First-principles data

compound	symmetry	theory	remark	highest Γ-point phonon frequency [cm-1]
spinel CoRh$_2$O$_4$	-	r2SCAN+U	without LO-TO splitting	614
Mg$_2$TeO$_5$	C2/c, no. 15	r²SCAN	without LO-TO splitting	768
Ag2TeCl6	R-3	r2SCAN+rVV10	without LO-TO splitting	277
Ba$_5$OSe$_4$	I4, no. 79	r2SCAN+rVV10	without LO-TO splitting	267
SmCuW$_2$O$_8$	P$\bar{1}$, no. 2	r²SCAN	without LO-TO splitting	928
Pb3ZrF10	Cmcm	r²SCAN	has imaginary modes; without LO-TO splitting	548
Ba$_3$Te$_2$O$_9$	P6$_3$/mmc, no. 194	r²SCAN	without LO-TO splitting	765
BaMg$_2$Sb$_2$	P$\bar{3}$m1, no. 164	r2SCAN+rVV10	without LO-TO splitting	246
ordered Hf$_{0.75}$Ti$_{0.25}$S$_2$	R$\bar{3}$m, no. 166	r2SCAN+rVV10	without LO-TO splitting	344
Rb$_3$Er(PO$_4$)$_2$	P$\bar{3}$m1, no. 164	r²SCAN	has imaginary modes; without LO-TO splitting	1148
TmCuB5O10	Ibam	r²SCAN	without LO-TO splitting	1468
CuAl$_2$O$_4$	Fd$\bar{3}$m, no. 227	r²SCAN	has imaginary modes; without LO-TO splitting	766